Computed values

Pd3 Ti5(110) slab in P4/mmm, tetragonal, 10.2 Å slab by vdW-DF2 (remark: doubtful: it includes the strain energy of another functional's geometry) → γ_surf 1.69 J m-2
Pb4 Sn1 Te5(100) slab in Immm, orthorhombic, 9.1 Å slab by r2SCAN → γ_surf 0.23 J m-2
NbMo4Cr in P4/mmm, (101) surface, 11.8 Å film by r2SCAN → γ_surf 3.21 J m-2
Co1 Ir1(10-11) slab in P-3m1, trigonal, 6.6 Å slab by PET-OMat-S (machine-learned potential) → γ_surf 2.70 J m-2